Simulation summary

Calculations on wurtzite-type AlN with indium substituted on 8.33% of the cation sites ((0001) film, biaxial strain ε = -1%, one quasi-random cation arrangement in an Al44In4N48 cell) with r²SCAN+rVV10 yield a crystal volume per cation-sublattice site of 21.17 Å3, a lattice parameter ratio c/a of 1.630, an average internal cell parameter u, in units of c of 0.3784 and a mean in-plane stress (tensile positive) of -4.8 GPa. With HSE06-D3(BJ)//r²SCAN+rVV10, we obtain for the etch step (*F)(*O)TiF3 → the surface without it + TiF4(g) (TiF4 leaving; once the site has reacted with 4 HF) on adsorbate-free anatase TiO2(101) (surface area of 1.16 nm² per cell) (remark: not checked against measurements; the products lie above the transition state; the saddle covers only part of the step) an energy barrier referenced to an intermediate of 0.37 eV and a max_(i<j) (Ej − Ei) along the reaction path, including desorption of 1.74 eV. Calculations on monoclinic (P21/c) ZrO2 with Y on 12.5% of the cation sites and compensating vacancies on 3.12% of the O sites, with the dopants filling adjacent cation planes in turn, normal to the polar phase's a axis (relaxed lattice, Zr28Y4O62 simulation cell) with r²SCAN (remark: not checked against measurements; the polar phase is strongly distorted) yield an E − E_Pca2_1 of -28.4 meV per formula unit. Calculations on an indium vacancy (V_In) in cubic indium sesquioxide (charge -2, spin 1/2, on the In site with 6 O at a mean 2.19 Å, about C1 symmetry, nucleus: In with 6 O at 2.09 to 2.28 Å, 4.91 Å from the atom with the most spin) with HSE06 (remark: this charge is never the stable one) yield an e²Qq/h of ¹¹⁵In of -139 MHz, an asymmetry parameter η of 0.86, an integrated spin magnetization in the atom's Voronoi volume of 0.000 electrons and a s-orbital spin population in the atom's PAW sphere of -0.001 electrons. With ωB97M-V//ωB97X-D3(BJ), we obtain for the reaction Nb(NH2)2(g) → Nb(NH2)(g) + NH2(g) (remark: not checked against measurements) a BDE at 0 K of 4.01 eV. With B3LYP-D4/C-PCM, we obtain for the second intermediate in the aqueous cleavage of the B-O bond of B(OH)2-OSi(OH)3 (a cluster model of borosilicate glass) by H2PO4⁻ (3 further explicit waters, etchant at 1 mol/L, associative path; at this point: adduct) a length of the B–O bond to the leaving group of 1.646 Å. With PBEsol, we obtain for Ti at the coincidence interface of Mo(110) with N-terminated WC-type TaN(0001) (one solute atom per 1.05 nm², matched at 15:14 surface cells, rotated by 0.4°, TaN strained by 1.4% and -0.7%) (remark: the same calculation in r2SCAN missed its lab check; an idealized interface, with no sites tried inside the TaN; the fracture surfaces are metastable) a change in Griffith work of interfacial separation per solute atom (Rice-Wang, negative if embrittling), solute on the TaN fracture surface of -2.39 eV. With r²SCAN+rVV10, we obtain for TiCl4 adsorbed on hydroxylated MgO(111), with 13.1 bridging OH per nm² (molecular adsorbate, areal density 1.09 nm⁻²) (remark: not checked against measurements; a bond of the surface opens) an Ead (negative values indicate attraction to the surface) of -1.88 eV. With scalar-relativistic ωB97M-V, we obtain for a free pair of neutral bromine and xenon atoms (lowest-energy electronic solution found, head-on encounter, energy as ECM) (remark: not checked against measurements) a distance of closest approach r0 at E = 1 eV of 2.489 Å, a distance of closest approach r0 at E = 3 eV of 2.226 Å, a distance of closest approach r0 at E = 10 eV of 1.897 Å, a distance of closest approach r0 at E = 30 eV of 1.576 Å, a distance of closest approach r0 at E = 100 eV of 1.238 Å and a distance of closest approach r0 at E = 300 eV of 0.947 Å. Calculations on a freestanding (001)-oriented monoclinic HfO2 (P21/c) thin film with a thickness of 2 cation layers (each face losing 2 O per 26 Å² and gaining 2 F for every O lost) with r²SCAN+rVV10 (remark: not checked against measurements; the k-mesh can miss a band edge) yield an average ionization potential of the two surfaces of 9.73 eV, a χ (mean of both faces) of 3.97 eV and a computed E_gap (counting any surface states) of 5.76 eV. Calculations on gaseous IrS⁻ (triplet, anion of: iridium monosulfide) with ωB97X-D3(BJ) yield an interatomic distance d(Ir-S) of 2.073 Å. With HSE06 on r²SCAN+rVV10 geometries, we obtain for boron and lutetium co-doped zinc blende AlN, 8.33 at.% B and 8.33 at.% Lu on the cation sublattice (zero stress, one Al40B4Lu4N48 special quasirandom structure (SQS)) (remark: not checked against measurements) a total energy relative to the wurtzite structure of 53.3 meV per formula unit.